Computed values

Crystal & System & Functional & Remark & ⁶⁷Zn quadrupolar coupling constant C_Q [MHz] \\
\hline
non-crystalline In–Ga–Zn oxide with [In]:[Ga]:[Zn] = 1:1:2 & Zn atom (bonded to 4 O; 2.39 Å from the defect) at interstitial H (charge -1; as a hydroxyl; nearest metals Zn at 2.4 Å, Zn at 2.4 Å, Zn at 2.5 Å, Zn at 2.8 Å and In at 2.9 Å) & HSE06 on r²SCAN geometries & such values missed their lab check; a learned potential made the glass; it may ionize in a larger cell; metals trap two of the electrons, and in HSE06 such forms are almost never as stable as charge +1; includes a lasting rearrangement of the glass & -21.5 \\